First-principles data

freestanding Hf0.5Zr0.5O2 membrane with (100) faces and 6 cation layers, derived from the antipolar orthorhombic Pbca polymorph, indexed with a = 10.0 Å, b = 5.2 Å, c = 5.1 Å, alternating Hf/Zr layers, no adsorbates by one-shot HSE06 on r2SCAN+rVV10 orbitals and geometries (remark: not checked against measurements; it may have no barrier to the lower form; only metastable) -> γ_surf (mean of both faces) 1.85 J/m2, energy with respect to the bulk monoclinic (P21/c) phase 564.7 meV per cation
unsupported (111) nanosheet comprising 6 cationic layers of orthorhombic Pca21-HfO2, spontaneous polarization along c, positive termination takes up 1 OH⁻ and negative termination 1 H⁺, both per 45 Å² by r2SCAN+rVV10 (remark: not checked against measurements) -> γ_surf (mean of both faces, relative to the crystal and free H2O at 0 K) 1.28 J/m2, ΔE vs. bulk m-phase (P21/c) and free H2O at 0 K 344.6 meV per cation, ΔE_bulk of the parent phase relative to the m-phase (P21/c) 44.8 meV per cation, reaction energy relative to the bare film per pair of charges added to the surfaces, with uptake of H2O (negative if favorable) -2.912 eV
freestanding ZrO2 membrane with (010) faces and 6 cation layers, derived from the antipolar orthorhombic Pbca polymorph, bare slab, Miller indices for a 10.1 × 5.3 × 5.1 Å cell by r2SCAN on r2SCAN+rVV10 geometries (remark: not checked against measurements; it may have no barrier to the lower form; only metastable) -> γ_surf (mean of both faces) 1.72 J/m2, energy with respect to the bulk monoclinic (P21/c) phase 497.8 meV per cation, size of the vacuum-level shift from one face to the other 0.00 eV
a free-standing (001) film of 10 cation layers cut from rutile (P42/mnm) TiO2, 2×2 cell, with 4 HF taken up on each face per 84 Å² cell by r2SCAN on r2SCAN+rVV10 geometries (remark: not checked against measurements) -> γ_surf (mean of both faces, relative to the crystal and free HF at 0 K) -0.04 J/m2, ΔE_ads per HF vs. the bare slab (exothermic if negative) -1.927 eV